Computed values

| crystal | symmetry | theory | result |
|---|---|---|---|
| Li2HfO3 | C2/c | r²SCAN | E_coh (SOC) 5.96 eV atom⁻¹ |
| rhombohedral Mg2InVO6 | R3 | r²SCAN | NLO coefficient d_powder 9.29 pm/V; maximum SHG coefficient d for parallel pump and harmonic polarizations 11.3 pm/V; nonlinear optical Miller delta δM 0.140 pm/V |